## bare Si(100), with buckled dimers (p(2×2)), band of the antisymmetric Si-C stretch of CH3 bonded to Si (mixed with the rock of CH3 bonded to Si; one mode per cell) at the reacting site after the step SiMe3(NMe2) → SiMe3* + NMe2*, 1.2 nm² cell
r2SCAN+rVV10 results
remark: the product may have lower forms
harmonic wavenumber: 684 1/cm
ν̃_harm with H replaced by ²H: 541 1/cm